When CaAl2Te4 (I422) is calculated with TASK, the harmonic mean of the directional hole effective masses is 0.540 m0.
When Y2Si2Se7 (C2/m) is calculated with r2SCAN+rVV10, the harmonic mean of the directional hole effective masses is 0.582 m0.